First-principles data

When the band of the C-H stretch of CH bonded to three Si (one mode per cell) at the reacting site after the step AsH3(g) → AsH2* + H* (at the two atoms of one dimer (bare Si and bare C)) on clean Si(001)-(2×1) surface (supercell cross-section 2.4 nm²) is calculated with r2SCAN+rVV10 (remark: the product may have lower forms), the mean bond distance of the stretching bonds is 1.100 Å and the bond-projected interatomic force constant in Cartesian coordinates is 29.7 eV/Å².
We ran rev-vdW-DF2 on the band of the Si-O stretch of OH bonded to Si (mixed with the motion of the slab's own bonds; the 3rd highest in wavenumber of 3 such; one mode per cell) at the reacting site after the step O-H* + HfCl4 → O-HfCl3* + HCl on α-quartz SiO$_{2}$(10-10) with 7.6 vicinal silanols per nm² (supercell cross-section 1.3 nm²) (remark: the product may have lower forms) and found that its mean bond distance of the stretching bonds is 1.656 Å.
When the band of the O-H stretch of hydrogen-bonded OH bonded to Si (7 modes per cell) at the reacting site before the step O-H* + Hf(NMe2)4 → O-Hf(NMe2)3* + HNMe2 on 4H-SiC(0001), with one OH on each top Si atom (1.0 nm² cell) is calculated with DFT-PBEsol (remark: an idealized termination), the mean bond distance of the stretching bonds is 0.986 Å.
We ran r2SCAN+rVV10 on the band of the antisymmetric Mo-F stretch of F bonded to Mo (one mode per cell) at the reacting site after the step MoF6 → MoF5* + F* on (-111)-oriented monoclinic HfO$_{2}$ with a bare surface (supercell cross-section 1.3 nm²) (remark: other bonds also changed, which the equation doesn't show; the product may have lower forms) and found that its mean bond distance of the stretching bonds is 1.847 Å and its bond-projected interatomic force constant in Cartesian coordinates is 22.9 eV/Å².
When the band of the Ir-O stretch of O bonded to C and Ir (one mode per cell) at the reacting site before the step OMe* + H* → MeOH (earlier: MeOH dissociates at a bond to H) on clean Ir(111) (supercell cross-section 1.0 nm²) is calculated with DFT-PBEsol, the mean bond distance of the stretching bonds is 1.977 Å.
When the band of the antisymmetric N-H stretch of hydrogen-bonded NH2 bonded to Hf and Si (one mode per cell) at the reacting site before the step N-HfCl3* + N2H4 → N-HfCl2(NHNH2)* + HCl (earlier: HfCl4 binds at N-H and loses Cl as HCl) on β-Si3N4(0001) with 6.0 NH2 and 6.0 NH per nm² (1.5 nm² cell) is calculated with rev-vdW-DF2, the mean bond distance of the stretching bonds is 1.029 Å.
When the band of the Si-O stretch of O bonded to two Al and Si (one mode per cell) at the reacting site after the step O-H* + SiMe2(NMe2)2 → O-SiMe2(NMe2)* + HNMe2 on hydroxylated alpha-Al$_{2}$O$_{3}$ (0001) carrying 15.3 × 10¹⁴ bridging OH/cm² (supercell cross-section 1.4 nm²) is calculated with rev-vdW-DF2 (remark: the product may have lower forms), the mean bond distance of the stretching bonds is 1.657 Å.
We ran DFT-PBEsol on the band of the Al-O stretch of OH bonded to Al (2 modes per cell) at the reacting site after the step O-H* + MoO2Cl2 → O-MoO2Cl* + HCl on AlN(10-10) with 1 ML OH atop surface Al and 1 ML H atop surface N (one per site) (supercell cross-section 0.9 nm²) (remark: the product may have lower forms) and found that its mean bond distance of the stretching bonds is 1.745 Å.
When the band of the symmetric Ru-O stretch of O bonded to three Ru (the higher in wavenumber of 2 such; one mode per cell) at the reacting site after the step RuO4 → RuO3* + O* on clean Ru(0001) (supercell cross-section 1.0 nm²) is calculated with rev-vdW-DF2 (remark: the product may have lower forms), the mean bond distance of the stretching bonds is 1.990 Å.
When the band of the symmetric S-H stretch of hydrogen-bonded SH2 bonded to Zn (one mode per cell) at the reacting site after the step S-H* + MoO2Cl2 → S-MoO2Cl* + HCl on H$_{2}$S/zb-ZnS(110) (one molecule per top-layer Zn, 1/3 dissociated into SH and H) (supercell cross-section 1.2 nm²) is calculated with rev-vdW-DF2 (remark: the product may have lower forms), the mean bond distance of the stretching bonds is 1.384 Å.
We ran DFT-PBEsol on the band of the C-H stretch of CH3 bonded to Si (2 modes per cell) at the reacting site after the step SiMe3Cl → SiMe3* + Cl* on bare TiN(100) (1.2 nm² cell) (remark: the product may have lower forms) and found that its mean bond distance of the stretching bonds is 1.108 Å.
We ran r2SCAN+rVV10 on the band of the Al-O stretch of O bonded to Al, In and Zn (mixed with the skeletal bend at Al bonded to Cl and three O; Zn-O stretch of O bonded to Al, In and Zn; the lower in wavenumber of 2 such; one mode per cell) at the reacting site after the step O-H* + O-AlCl2* → (O)2AlCl* + HCl (earlier: AlCl3 monomer binds at O-H and loses Cl as HCl) on amorphous InGaZnO$_{4}$ with 6.9 OH/nm² (supercell cross-section 1.2 nm²) (remark: one small patch, and a learned potential made the glass; other bonds also changed, which the equation doesn't show; the product may have lower forms) and found that its mean bond distance of the stretching bonds is 1.802 Å, its bond-projected interatomic force constant in Cartesian coordinates is 11.4 eV/Å² and its share of the assigned vibration in the band is 28 %.
When the band of the antisymmetric C-H stretch of CH3 bonded to N (2 modes per cell) at the reacting site after the step SiMe3(NMe2) → SiMe3* + NMe2* on bare (110) facet of InAs (supercell cross-section 1.6 nm²) is calculated with r2SCAN+rVV10 (remark: the product may have lower forms), the mean bond distance of the stretching bonds is 1.096 Å and the bond-projected interatomic force constant in Cartesian coordinates is 28.6 eV/Å².
We ran r2SCAN+rVV10 on the band of the Al-O stretch of O bonded to Al, C and two Mo (mixed with the skeletal bend at O bonded to Al, C and two Mo; skeletal bend at Mo bonded to Al, 10 Mo and O; the higher in wavenumber of 2 such; one mode per cell) at the reacting site after the step AlMe2(OiPr) → AlMe(OiPr)* + Me* on clean Mo(110) (supercell cross-section 1.1 nm²) (remark: the product may have lower forms) and found that its mean bond distance of the stretching bonds is 1.867 Å, its bond-projected interatomic force constant in Cartesian coordinates is 7.9 eV/Å² and its share of the assigned vibration in the band is 21 %.
We ran r2SCAN+rVV10 on the band of the Mo-F stretch of F bonded to Mo and Rh (the higher in wavenumber of 2 such; one mode per cell) at the reacting site after the step MoF6 → MoF5* + F* on bare Rh(111) (1.0 nm² cell) (remark: the product may have lower forms) and found that its mean bond distance of the stretching bonds is 1.945 Å and its bond-projected interatomic force constant in Cartesian coordinates is 13.2 eV/Å².
When the band of the C-H stretch of CH2 bonded to C and N (the lower in wavenumber of 2 such; one mode per cell) at the reacting site after the step Hf(NEtMe)4 → Hf(NEtMe)3* + NEtMe* on clean germanium (100) surface with p(2×2) dimer buckling (supercell cross-section 1.3 nm²) is calculated with DFT-PBEsol (remark: another conformer than in r2SCAN+rVV10; the product may have lower forms), the mean bond distance of the stretching bonds is 1.117 Å.
We ran rev-vdW-DF2 on the band of the O-H stretch of hydrogen-bonded OH bonded to Hf and two La (one mode per cell) at the reacting site after the step O-HfCl3* + H2O → O-HfCl2(OH)* + HCl (earlier: HfCl4 binds at O-H and loses Cl as HCl) on hydroxylated h-La$_{2}$O$_{3}$(0001) (10.0 OH nm⁻²) (supercell cross-section 1.2 nm²) (remark: one of several forms of this termination; the product may have lower forms) and found that its mean bond distance of the stretching bonds is 0.988 Å.